First-principles data

Task: estimate the r2SCAN meta-GGA result for Ir2CuBe3 (space group P-3m1).
Answer: shear modulus μ 115 GPa and modulus of elasticity in tension 296 GPa

Q: What does r2SCAN+rVV10 give for tetragonal BiLu₃O₄Cl₄ (space group No. 99)?
A: The shear modulus μ is 32.3 GPa and the modulus of elasticity in tension is 84.6 GPa.